[r2SCAN+rVV10+SOC] ordered CsK0.5Rb0.5Se0.75S0.25 in Fmm2, No. 42 (remark: doubtful: it includes the strain energy of another functional's geometry): mixing energy relative to Cs2KRbS2 and Cs2KRbSe2 in the P-4m2 structure = 1.514 meV atom⁻¹
[GAM] ordered CsK0.5Rb0.5Se0.25S0.75 in Fmm2, No. 42: mixing energy relative to Cs2KRbS2 and Cs2KRbSe2 in the P-4m2 structure = 2.378 meV atom⁻¹